Within r2SCAN ΔSCF on r2SCAN+rVV10 geometries, a surface Mo atom (bonded to 10 Mo, and to Nb and Cl of the adsorbate; 0.1 Å above the adsorbate-free surface's top heavy atom; one of 4 alike) beside reacted NbCl5 (split into Cl2Nb (on Mo) and 3 × Cl (on Mo)) on clean Mo(110) (θ = 0.89 nm⁻²) (remark: its lab check passed, but had no case like this; other products may be lower) is found to have a Mo 3d5/2 BE (vs. EF, one-point calibration to experiment) of 227.75 eV, a Mo 3d5/2 chemical shift referenced to the substrate's own Mo 3d5/2 line of -0.15 eV, a Mo 3d5/2 BE shift from the substrate line (initial-state part only) of -0.12 eV and a final-state term of ΔEB(Mo 3d5/2) relative to the substrate peak of -0.03 eV.
Within PBEsol ΔSCF on r2SCAN+rVV10 geometries, a Mo atom (bonded to 6 C, and to Pd of the surface) of intact adsorbed Mo(CO)6 on clean Pd(111) (θ = 0.95 nm⁻²) (remark: its lab check passed, but had no case like this; its calibration, in a metal, may not carry over; at best metastable, as a reacted form is lower; less sure for a transition metal in a compound) is found to have a Mo 3d5/2 BE (vs. EF, one-point calibration to experiment) of 227.78 eV.
A Mo atom (bonded to 10 Mo at 2.58 to 3.23 Å and 1 Ti at 3.02 Å; bonded to the added Ti; in the electrode's outer plane) at Ti on Al's site (2.3 Å into the amorphous Al2O3 from the electrode's outer plane) in a stack of amorphous Al2O3 between Mo(110) electrodes with 6.2 more O per nm² was studied in PBEsol ΔSCF on r2SCAN geometries (remark: atoms' shifts narrowly missed their lab check; one small model of the interface; the stack has a lower, rebuilt form; includes a wider rearrangement of the stack; atoms move off their sites), where its Fermi-level-referenced Mo 3d5/2 binding energy (calibrated with one measured line) equals 227.96 eV, its shift in the molybdenum 3d binding energy from its average in the interior of the electrode in the structure without the defect equals -0.17 eV, its initial-state part of ΔEB(Mo 3d) w.r.t. the mean EB of interior electrode sites with the defect absent equals -0.08 eV and its total minus initial-state Mo 3d core-level shift, both measured from the mean line inside the electrode in the defect-free model equals -0.09 eV.
Within RPBE ΔSCF on r2SCAN+rVV10 geometries, a Mo atom (bonded to 4 N, and to O and Ru of the surface) of intact adsorbed Mo(NtBu)2(NMe2)2 on Ru(0001) with a quarter monolayer of atomic oxygen adsorbed at hcp hollows in a (2×2) arrangement (θ = 0.57 nm⁻²) (remark: its lab check passed, but had no case like this; its calibration, in a metal, may not carry over; less sure for a transition metal in a compound) is found to have a Mo 3d5/2 BE (vs. EF, one-point calibration to experiment) of 229.23 eV.
Within r2SCAN ΔSCF on r2SCAN+rVV10 geometries, a Mo atom (in C4H13MoN2O; bonded to 2 N and O, and to O of the surface) of the adsorbed product of the step O-Mo(NMe2)3* + H2O → O-Mo(NMe2)2(OH)* + HNMe2 (earlier: Mo(NMe2)4 binds at O-H and loses NMe2 as HNMe2) on α-cristobalite SiO2(101) with 4.9 Q³ silanols/nm² (θ = 0.61 nm⁻²) (remark: its lab check passed, but had no case like this; not fully relaxed in its magnetic state; its calibration, in a metal, may not carry over; the product may have lower forms; less sure for a transition metal in a compound) is found to have an EB(Mo 3d5/2) (adsorbate-free surface E_vac = 0, calibrated to one experimental line) of 235.08 eV.
A Mo atom (bonded to 2 O and 2 Cl, and to 2 Pt of the surface) of intact adsorbed MoO2Cl2 on clean Pt(111) (θ = 0.94 nm⁻²) was studied in RPBE ΔSCF on r2SCAN+rVV10 geometries (remark: its lab check passed, but had no case like this; partly dissociated, with a bond stretched by over 18%; its calibration, in a metal, may not carry over; less sure for a transition metal in a compound), where its Mo 3d5/2 BE (vs. EF, one-point calibration to experiment) equals 229.62 eV.
Within r2SCAN ΔSCF on r2SCAN+rVV10 geometries, a Mo atom (bonded to O and 4 Cl, and to Rh of the surface) of intact adsorbed MoOCl4 on clean Rh(111) (θ = 1.01 nm⁻²) (remark: its lab check passed, but had no case like this; its calibration, in a metal, may not carry over; at best metastable, as a reacted form is lower; less sure for a transition metal in a compound) is found to have a Mo 3d5/2 BE (vs. EF, one-point calibration to experiment) of 229.12 eV.